Computed values

When the reaction O-H* + Ru(cymene)(chd) → O-Ru(cymene)(chd·H)* (Ru(cymene)(chd) = (1,3-cyclohexadiene)(p-cymene)ruthenium) on Cu2O(100) with 5.6 bridging OH per nm² (a model of copper's native oxide) (1.43 nm² cell) is calculated with optB88-vdW//r²SCAN+rVV10 (remark: not checked against measurements), the adsorbed-product state energy with respect to the isolated reactants is -0.55 eV.
When the reaction H2* → 2 H* on Si-terminated CoSi2(111) precovered with 13.5 Si per nm² (1.12 nm² cell) is calculated with rev-vdW-DF2 (remark: not checked against measurements), the ΔE of reaction with adsorbates at infinite separation is -0.72 eV.